{"formula": "hexagonal Ho(10-10) on top of SiO2(101) (P43212)", "xc": "r2SCAN+rVV10", "interface dipole [eV]": -0.62}
{"formula": "hexagonal Mg(0001) on top of monoclinic CaAl4O7(11-1)", "xc": "r2SCAN+rVV10", "interface dipole [eV]": -0.07}
{"formula": "2D heterostructure ZrSeS/PdSe2", "xc": "r2SCAN+rVV10", "interface dipole [eV]": 0.086}
{"formula": "Fd-3m C(100) on P4/nmm LaOF(001)", "xc": "r2SCAN+rVV10", "interface dipole [eV]": 0.70}
{"formula": "cubic Rh(111) on top of monoclinic B4C(010)", "xc": "r2SCAN+rVV10", "interface dipole [eV]": 0.40}
{"formula": "trigonal Ge2Sb2Te5(0001) on top of orthorhombic TlI(001)", "xc": "r2SCAN+rVV10", "interface dipole [eV]": -0.07}
{"formula": "2D heterostructure SnS/BiITe", "xc": "r2SCAN+rVV10", "interface dipole [eV]": -0.014}
{"formula": "Pnnm PtGe2(101) on F-43m InAs(110)", "xc": "r2SCAN+rVV10", "interface dipole [eV]": -0.18}
{"formula": "In2Se3-tet on SnSb2Te4", "xc": "r2SCAN+rVV10", "interface dipole [eV]": 0.01}
{"formula": "tetragonal ZnGeP2(101) on top of tetragonal CuAlSe2(101), lattice match 2", "xc": "r2SCAN+rVV10", "interface dipole [eV]": -0.02}
{"formula": "orthorhombic Zn2SnO4(101) [spinel (111)] on top of trigonal CaMg2N2(0001)", "xc": "r2SCAN+rVV10", "interface dipole [eV]": 0.88}
{"formula": "hexagonal AuSn(10-11) on top of tetragonal BaHfN2(001)", "xc": "r2SCAN+rVV10", "interface dipole [eV]": 2.55}
{"formula": "F-43m InSb(111)A on P63/mmc Al5C3N(0001)", "xc": "r2SCAN+rVV10", "interface dipole [eV]": 0.78}
{"formula": "rhombohedral Ge4As2Te7(0001) on top of hexagonal MoTe2(0001)", "xc": "r2SCAN+rVV10", "interface dipole [eV]": 0.01}
{"formula": "hexagonal Ti2AlN(0001) on top of monoclinic ZnSiO3(100)", "xc": "r2SCAN+rVV10", "interface dipole [eV]": 2.43}
{"formula": "2D heterostructure Bi2Te2Se/In2Se3-tet", "xc": "r2SCAN+rVV10", "interface dipole [eV]": -0.004}
{"formula": "2D heterostructure SnSe2/HfSe3", "xc": "r2SCAN+rVV10", "interface dipole [eV]": 0.106}
{"formula": "2D heterostructure GeH/PtTeSe", "xc": "r2SCAN+rVV10", "interface dipole [eV]": -0.105}
{"formula": "2D heterostructure BiOBr/SnSe2", "xc": "r2SCAN+rVV10", "interface dipole [eV]": -0.057}
{"formula": "cubic InP(100) on top of tetragonal AlInAs2(001) [zincblende (100)], lattice match 4", "xc": "r2SCAN+rVV10", "interface dipole [eV]": -0.19}
{"formula": "cubic AlSb(100) on top of tetragonal CdSnAs2(100), lattice match 3", "xc": "r2SCAN+rVV10", "interface dipole [eV]": 0.79}
{"formula": "orthorhombic BaTiO3(100) on top of tetragonal Sr2ZnN2(001)", "xc": "r2SCAN+rVV10", "interface dipole [eV]": 4.42}
{"formula": "hexagonal MoN(10-10) on top of cubic KZnF3(100)", "xc": "r2SCAN+rVV10", "interface dipole [eV]": 1.11}
{"formula": "P21/m In6S7(001) on Pnma MgB4(100)", "xc": "r2SCAN+rVV10", "interface dipole [eV]": 1.49}
{"formula": "2D heterostructure SbI3/BiOBr", "xc": "r2SCAN+rVV10", "interface dipole [eV]": 0.002}
{"formula": "Fd-3m C(111) on P63mc MgTe(10-10)", "xc": "r2SCAN+rVV10", "interface dipole [eV]": -0.41}
{"formula": "R-3m SrZrN2(10-14) on I41/a CaWO4(112)", "xc": "r2SCAN+rVV10", "interface dipole [eV]": -0.80}
{"formula": "BiTeBr on PtSe2", "xc": "r2SCAN+rVV10", "interface dipole [eV]": -0.002}
{"formula": "Pbcn Rh2S3(100) on Imma Zn2SnO4(001) [spinel (100)]", "xc": "r2SCAN+rVV10", "interface dipole [eV]": 0.47}
{"formula": "cubic PdCu3(100) on top of cubic ZnGa2O4(100)", "xc": "r2SCAN+rVV10", "interface dipole [eV]": -0.62}
{"formula": "tetragonal ZnGeP2(101) on top of tetragonal CuAlS2(101), lattice match 2", "xc": "r2SCAN+rVV10", "interface dipole [eV]": -0.33}
{"formula": "tetragonal Cu2HgSiTe4(110) on top of orthorhombic BiInO3(010)", "xc": "r2SCAN+rVV10", "interface dipole [eV]": 0.16}